Computed values

Formula; Case; Theory; Remark; Activation energy from the adsorbed state [eV]; Energy of the TS referenced to the separated reactants [eV]; Barrier for the reverse step, starting from the adsorbed products [eV]; Overall barrier height with desorption, max(Ej − Ei) for state j after state i [eV]
(2×1) Si(100) with F on every dimer atom, one each; etch step (*Si)2(*SiF)Si• + CHF3(g) → (*Si)2(*SiF)SiF + CHF2(g) (the dangling bond taking F from CHF3), 1.18 nm² cell; r2SCAN+rVV10; "this method missed its lab check on barriers; its electronic state is in doubt; semilocal DFT tends to lower or remove radicals' barriers"; 0.96; 0.63; 1.25; 0.96